Simulation summary

Q: What does WC give for α-CsSO2F (biaxial ε_∥ = -1%, (001) plane)?
A: The electron effective mass m* is 3.88 mₑ.

Task: estimate the LAK result for GdYPt2Sn2 (R3m) (in the GdYPt2Bi2 lattice).
Answer: max. atomic spin moment m_s 6.908 μ_B